DFT results

According to DFT (r2SCAN), the (10-11) surface of Ca4Y2Mn3Al9 (P-3m1) has a surface energy of 1.17 J/m².
At the DFT (r2SCAN) level, a (111) slab of K6OSe2 (#64) shows a surface energy of 0.26 J/m².
According to DFT (r2SCAN), a (100) slab of GaFe5Zn5GeS16 (#1) (remark: may be polar) has a surface energy of 0.54 J/m².
At the r2SCAN+rVV10 level, the (110) surface of CaPb3OSe3 (P4/mmm) (remark: perhaps lowered by a distortion) shows a surface energy of 0.19 J/m².